Simulation summary

With DD-RSH-CAM, we obtain for a vacancy on the Cs sublattice (V_Cs) in cesium erbium zinc selenide (CsErZnSe3) in Cmcm (remark: further charges may be stable; 4f levels left out) a (0/-) CTL above the VBM of 0.18 eV and a (0/-) CTL below the CBM of 3.46 eV.
With PBE0, we obtain for the N–C complex (N_O–C_O) in quartz (silica) in P3221 (remark: C_O–N_O(-1) has rearranged away from the named sites; C_O–N_O(-1) may not be converged) a (0/-) CTL above the VBM of 5.64 eV.